According to rSCAN, AuGaNI (R3m) (remark: doubtful) has a mean carrier speed at the Fermi energy of 6.950 10⁵ m/s.
At the r2SCAN meta-GGA level, CuMnP (P4/nmm) shows an electronic DOS in a window of about ±0.2 eV centered on the Fermi energy of 0.173 states/eV per atom and a maximum spin magnetic moment on a single atom of 3.481 μ_B.
At the MACE-MPA-0 (machine-learned potential) level, Pb$_{3}$ZrTi$_{2}$S$_{9}$ (P-3m1) shows an average volume per atom of 23 A^3/atom.
At the DFT (PBE) level, CuZnPb$_{2}$O$_{6}$ (R3) shows a lattice parameter a of 5.498 angstrom, a unit-cell edge length c of 14.54 angstrom, a D$_{calc}$ of 8.366 g cm⁻³ and a mean nearest-neighbour (NN) spacing of 2.083 angstrom.